Calculated properties

Calculations on La2Co7PtSi2 (space group C2/m) with MACE-MPA-0 (machine-learned potential) yield a bulk modulus B of 132 GPa. Calculations on CeAu₄ZnGa (space group I4̄m2) with MACE-MPA-0 (machine-learned potential) yield a bulk modulus B of 98 GPa. With MACE-MPA-0 (machine-learned potential), we obtain for FeCo5Pd2 (space group P3m1) a bulk modulus B of 172 GPa. With DFT-PBEsol, we obtain for Nb2Pt2Ag5Pd3 (space group Cm) a bulk modulus B of 180 GPa. With PET-MAD-S 1.6 (machine-learned potential), we obtain for HfWN₂ (space group P6̄) a bulk modulus B of 283 GPa. With GAM, we obtain for HfZrPd₂Ge₂ (space group Pmn2₁) a bulk modulus B of 148 GPa. With PET-OMat-S (machine-learned potential), we obtain for Ag₉Cu (space group Pmmm) a bulk modulus B of 89 GPa. Calculations on Mg4Cd4S4TeSe3 (space group I4/mmm) with PET-MAD-S 1.6 (machine-learned potential) yield a bulk modulus B of 69 GPa. Calculations on Li₂InGaS₄ (space group I4̄) with DFT-r2SCAN yield a bulk modulus B of 44 GPa. Calculations on CoGa₂Al₆ (space group Immm) with MACE-MPA-0 (machine-learned potential) yield a bulk modulus B of 77 GPa. With WC, we obtain for HgZnSn₂Sb₄ (space group I4̄) a bulk modulus B of 47 GPa. With PET-OMat-S (machine-learned potential), we obtain for TaNb₂Ag₆ (space group R3̄m) a bulk modulus B of 131 GPa. Calculations on MoZr2N3 (space group P21/m) with DFT-PBEsol yield a bulk modulus B of 288 GPa. Calculations on Re₃CdGe₂ (space group P6/mmm) with MACE-MPA-0 (machine-learned potential) yield a bulk modulus B of 151 GPa. With DFT-HSE06, we obtain for MgAl₂Se₂S₂ (space group C2) a bulk modulus B of 43 GPa. With DFT-PBEsol, we obtain for TlCrVI6 (space group P312) a bulk modulus B of 18 GPa. Calculations on Zr₂Ir₃Ni₃ (space group Pmmm) with DFT-PBEsol yield a bulk modulus B of 240 GPa. With PET-OMat-S (machine-learned potential), we obtain for CaFe₂Si₂ (space group Fmmm) a bulk modulus B of 96 GPa. With MACE-MPA-0 (machine-learned potential), we obtain for Sr5Si4 (space group C2/m) a bulk modulus B of 38 GPa. With DFT-PBEsol, we obtain for MoIr₅ (space group C2/m) a bulk modulus B of 372 GPa. With rVV10, we obtain for W₃S₄Te₂ (space group Cm) a bulk modulus B of 52 GPa. Calculations on NaLa2TlSeS3 (space group Pm) with PET-OMat-S (machine-learned potential) yield a bulk modulus B of 36 GPa. Calculations on Ru2IrRhCo5Pt (space group Cm) with MACE-MPA-0 (machine-learned potential) yield a bulk modulus B of 243 GPa. With PET-MAD-S 1.6 (machine-learned potential), we obtain for Ta₄Nb₃W₃ (space group Amm2) a bulk modulus B of 150 GPa.